First-principles data

We ran DFT (PBEsol) on Mg₄PdAl (I422, #97) (remark: without LO-TO splitting) and found that its top zone-centre optical mode is 331 1/cm.

When W₂GaP (P4mm, #99) (using the W₂SiP cell parameters) is calculated with DFT (r2SCAN), the lowest zone-center optical phonon frequency (negative if imaginary) is 141.9 1/cm.

We ran HSE03 on Li₂YAlO₄ (I4̄2m, #121) and found that its calculated VBM–CBM gap is 6.64 eV.

We ran HSE06+BSE on BeZnSe₂ (P4̄m2, #115) and found that its real part of the complex refractive index at 589 nm with excitonic effects is 2.733.

We ran HISS on VCrPt₄ (Pmmm, #47) (remark: doubtful) and found that its mean atomic volume is 15.1 Å3/atom.

We ran hybrid DFT (HSE06) on BaLaCd₂Zn₂ (P3̄m1, #164) (remark: without LO-TO splitting) and found that its top zone-centre optical mode is 138 1/cm.

When NbCo₂Ga (I4/mmm, #139) is calculated with PBEsol+DMFT, the maximum dynamically screened moment of a d shell in the paramagnetic state is 0.573 Bohr magnetons, the largest unscreened (instantaneous) d-shell local moment is 1.698 Bohr magnetons and the mass enhancement m*/m is 2.049.

When PtGe₂ (Pnnm, #58) is calculated with DFT (PBEsol), the electron-phonon coupling strength λ is 0.409 and the electron mean free path (EMFP) at room temperature is 7.560 nm.

We ran PBEsol on HSE06 bands+SOC on MgZnO₂ (P6̄m2, #187) and found that its spherically averaged electron mobility μ_n (300 K) is 226.0 cm²/(V s), its μ_n (⊥ c, T = 300 K) is 237.3 cm²/(V s) and its μ_n (∥ c, T = 300 K) is 203.3 cm²/(V s).

We ran r²SCAN+SOC on PtPd₂ (P3̄m1, #164) and found that its density of states within about 0.4 eV of the Fermi energy is 1.549 states/eV per atom.

When La₂Y₂PSbBi₂ (P2/m, #10) (-2.4% isotropic strain within the (100) plane) is calculated with MS-PBEl, the density of states within about 0.2 eV of the Fermi energy is 0.156 states/eV per atom.

When NbPd (Pmma, #51) is calculated with DFT (PBEsol), the ΔE_f is -0.31 eV per atom.

We ran hybrid DFT (HSE06) on InGa₃Al₄As₈ (R3m, #160) (using the InGa₃Al₄P₈ cell parameters) and found that its calculated smallest direct gap is 1.844 eV.

When Sr4PbS5 (I4/mmm) is calculated with DFT (PBEsol), the calculated smallest direct gap is 1.308 eV.

We ran DFT (r2SCAN) on CdSnN₂ (R3̄m, #166) and found that its calculated smallest direct gap is 0.508 eV.

We ran rev-vdW-DF2 on FeTaCSe2 (P3m1) and found that its density of states within about 0.2 eV of the Fermi energy is 0.418 states/eV per atom.

When InGa₂As₂Sb (P3m1, #156) is calculated with hybrid DFT (HSE06), the calculated VBM–CBM gap is 0.00 eV.

We ran rSCAN on ScTi2RuN (I4/mcm) and found that its mean atomic volume is 14.3 Å3/atom.

When InGa₄As₂Sb₃ (R3m, #160) (-1.5% strain applied along the [0001] axis) is calculated with MS-PBEl, the density of states within about 0.2 eV of the Fermi energy is 0.035 states/eV per atom.

We ran DFT (PBEsol) on HfAu₃ (I4/mmm, #139) and found that its elastic-constant Debye temperature T_D is 207.3 K.

We ran SOGGA on RbTlO₂ (R3m, #160) (remark: doubtful) and found that its ε_s is 13.4.

When MgZnI₃Br (P1, #1) is calculated with HSE06+D3(BJ), the calculated VBM–CBM gap is 4.44 eV.

When SrSnV₂O₈ (P3̄m1, #164) (-1.5% isotropic strain within the (112̄0) plane) is calculated with DFT (PBEsol), the lowest zone-center optical phonon frequency (negative if imaginary) is -59.65 1/cm, the mean electronic dielectric constant ε_∞ is 3.716 and the orientationally averaged refractive index in the long-wavelength limit is 1.928.

When La2RhSe (R-3m) is calculated with DFT (PBEsol), the electrical resistivity at 300 K is 30.2 μΩ cm.